First-principles data

With r²SCAN+D3(BJ), we obtain for TeAsCl in #12 (remark: doubtful: the gap is so narrow that the bands may be inverted) an effective mass of electrons of 0.27 m0.
With LDA, we obtain for H8TiN2F6 in #164 (remark: doubtful) an effective mass of electrons of 8.45 m0.
With GGA-PBEsol, we obtain for Al7N2P5 in #119 (lattice fixed to that of Ga7N2P5) an effective mass of electrons of 0.23 m0.
With r²SCAN, we obtain for KNaTlPO4 in I-4 an effective mass of electrons of 0.82 m0.
Calculations on AlInPAs in #156 ([1-100] axis strained uniaxially by +3%) with r²SCAN+D3(BJ) (remark: doubtful) yield an effective mass of electrons of 0.18 m0.
Calculations on CuAu-ordered InAlAs2 in P-4m2 (at 2 GPa) with GGA-PBEsol yield an effective mass of electrons of 0.07 m0.
Calculations on CuInW2O8 in C2/c with GGA-PBEsol (remark: doubtful) yield an effective mass of electrons of 1.36 m0.
Calculations on MnCs3O4 in #121 with PBEsol+U (remark: doubtful) yield an effective mass of electrons of 2.26 m0.